DFT results

- single interstitial Al atom in a-Sc$_{2}$O$_{3}$, charge state +3, averaged over the lowest-energy site in each cell: r²SCAN (remark: this method missed its lab check; a learned potential made the glass) distance from Al to its nearest atom 1.75 Å
- W [Im-3m], substitutional Al (W site) at the 1/2⟨111⟩ dislocation of edge character, b = 1/2⟨111⟩, line direction ⟨112⟩, slip plane (110), defect spacing of 7.7 Å along the line: PBEsol distance from Al to its nearest atom (at the core) 2.49 Å, Löwdin charge of Al (at the core) -0.58 e, distance of its best site from the core's centre 1.0 Å, excess Voronoi volume of its best site in the clean core -2.8 %
- an extra Al atom in amorphous Y2Si2O7, charge +1, mean over cells' lowest sites: r²SCAN (remark: this method missed its lab check; a learned potential made the glass) distance from Al to its nearest atom 1.77 Å
- Cu [Fm-3m], Al on Cu's site at the 1/2⟨110⟩ 60° dislocation, Burgers vector 1/2⟨110⟩, line along ⟨110⟩, glide plane (111), one defect per 7.6 Å of line: PBEsol distance from Al to its nearest atom (in the bulk) 2.53 Å, Löwdin charge of Al (in the bulk) -1.29 e
- an extra Al atom in amorphous MgSiO3, charge +3, mean over cells' lowest sites: r²SCAN (remark: this method missed its lab check; a learned potential made the glass) distance from Al to its nearest atom 1.76 Å
- extra aluminum atom in porous organosilicate glass (SiCOH) with a 2:3 methyl-to-Si ratio, charge state +2, averaged over the lowest-energy site in each cell: r²SCAN (remark: this method missed its lab check; the glass is a bond-switching model) distance from Al to its nearest atom 1.92 Å
- an extra Al atom in hydrogenated amorphous silicon carbonitride (SiCN:H) with 21% H, charge 0, mean over cells' lowest sites: r²SCAN (remark: this method missed its lab check; the glass is a bond-switching model; the guest binds to a flaw of the glass in some cells; an electronic state is unsure) distance from Al to its nearest atom 1.88 Å
- single interstitial Al atom in a-WO$_{3}$, charge state +3, averaged over the lowest-energy site in each cell: r²SCAN (remark: this method missed its lab check; a learned potential made the glass) distance from Al to its nearest atom 1.77 Å
- single interstitial Al atom in a-GeO$_{2}$, charge state +1, averaged over the lowest-energy site in each cell: r²SCAN (remark: this method missed its lab check; a learned potential made the glass) distance from Al to its nearest atom 1.69 Å
- an extra Al atom in densified amorphous SiO2, charge +1, mean over cells' lowest sites: r²SCAN (remark: this method missed its lab check; the glass is a bond-switching model) distance from Al to its nearest atom 1.70 Å
- an extra Al atom in amorphous SiO2 of low density, charge +2, mean over cells' lowest sites: r²SCAN (remark: this method missed its lab check; the glass is a bond-switching model; charge or spin leaves the guest in some cells) distance from Al to its nearest atom 1.68 Å
- single interstitial Al atom in a-TiSi$_{2}$O$_{6}$, charge state +3, averaged over the lowest-energy site in each cell: r²SCAN (remark: this method missed its lab check; a learned potential made the glass) distance from Al to its nearest atom 1.74 Å
- Al atom inserted into amorphous SiOCN containing 11% H, charge state +2, averaged over the lowest-energy site in each cell: r²SCAN (remark: this method missed its lab check; the glass is a bond-switching model; charge or spin leaves the guest in some cells) distance from Al to its nearest atom 1.80 Å
- single Al impurity atom in a borosilicate glass of composition four B to 15 Si, charge state 0, averaged over the lowest-energy site in each cell: r²SCAN (remark: this method missed its lab check; the glass is a bond-switching model) distance from Al to its nearest atom 1.70 Å
- single interstitial Al atom in a-Y$_{2}$O$_{3}$, charge state +1, averaged over the lowest-energy site in each cell: r²SCAN (remark: this method missed its lab check; a learned potential made the glass; charge or spin leaves the guest in some cells) distance from Al to its nearest atom 1.77 Å
- Ir [Fm-3m], substitutional Al (Ir site) at the 1/2⟨110⟩ dislocation of edge character, b = 1/2⟨110⟩, line direction ⟨112⟩, slip plane (111), defect spacing of 9.4 Å along the line: PBEsol distance from Al to its nearest atom (in the bulk) 2.7 Å, Löwdin charge of Al (in the bulk) -0.54 e